First-principles data

ZnHf2O5(1 1 0) [No. 63] was studied in r2SCAN, where its VBM depth below vacuum equals 7.09 eV.
Within r2SCAN+U, quadruple perovskite SmCu3Fe4O12(1 0 0) (remark: 4f levels left out) is found to have a VBM depth below vacuum of 5.67 eV.
Within r2SCAN+rVV10, C21N(0 0 1) [No. 2] is found to have a VBM depth below vacuum of 3.77 eV.
Within r2SCAN, rhombohedral tetraaluminium tricarbide(0001) is found to have a VBM depth below vacuum of 4.13 eV.
tellurium(IV) oxide(1 0 1) [No. 122] was studied in r2SCAN+D4, where its VBM depth below vacuum equals 5.21 eV.
Tl4In2Se5(1 0 0) [No. 14] was studied in r2SCAN+rVV10, where its VBM depth below vacuum equals 3.90 eV.
Within r2SCAN+rVV10, CdGa2SnAs4(1 0 2) [No. 121] is found to have a VBM depth below vacuum of 5.13 eV.
Within r2SCAN, wolframite-type indium orthovanadate(0 1 0) [No. 13] is found to have a VBM depth below vacuum of 7.63 eV.
Within r2SCAN, KLiLa5MoTc4O18(0 1 0) [No. 7] is found to have a VBM depth below vacuum of 3.94 eV.
silver metasilicate(0 1 1) [No. 19] was studied in r2SCAN, where its VBM depth below vacuum equals 5.50 eV.
Rb3SiTe3(0 1 0) [No. 12] was studied in r2SCAN, where its VBM depth below vacuum equals 3.11 eV.
Within r2SCAN, scandium orthoarsenate(0 1 0) [No. 13] is found to have a VBM depth below vacuum of 8.39 eV.